{"compound": "orthorhombic VAs", "space_group": "#63", "method": "r²SCAN", "largest local moment [Bohr magnetons]": 1.57, "net magnetization [T]": 0.00, "absolute DOS spin polarization at EF [%]": 0.0}